According to transition-state theory on rev-vdW-DF2//r2SCAN+rVV10, imidazole adsorbed on SiOCH model surface of methylated a-SiO<sub>2</sub> (2.8 Si-CH<sub>3</sub>/nm², 1.4 OH/nm²) (1.45 nm² supercell) (remark: not checked against measurements; one patch of a glass that a learned potential made; the slab may have a lower form) has an activation energy for molecular desorption from the Arrhenius equation at 250 °C of 0.94 eV, a 150 °C rate constant for desorption as the intact molecule, as log10(k/s⁻¹) of 6.3, a 250 °C rate constant for desorption as the intact molecule, as log10(k/s⁻¹) of 8.4, a 350 °C rate constant for desorption as the intact molecule, as log10(k/s⁻¹) of 9.9 and a 450 °C rate constant for desorption as the intact molecule, as log10(k/s⁻¹) of 10.9.

According to transition-state theory on optB88-vdW//r2SCAN+rVV10, (benzene)(1,3-cyclohexadiene)ruthenium adsorbed on a full inhibitor layer of acetic acid (bound by AcOH + NH2* → C2H3O2* + NH3; 4.3 per nm²), less one molecule per cell, on amorphous Si3N4 with 4.3 NH2 and 4.3 NH per nm² (1.16 nm² cell) (remark: not checked against measurements; one patch of a glass that a learned potential made; the slab has a lower form; with estimated vibrations) has an activation energy for molecular desorption from the Arrhenius equation at 250 °C of 0.92 eV, a 150 °C rate constant for desorption as the intact molecule, as log10(k/s⁻¹) of 6.9, a 250 °C rate constant for desorption as the intact molecule, as log10(k/s⁻¹) of 9.0 and a 350 °C rate constant for desorption as the intact molecule, as log10(k/s⁻¹) of 10.4.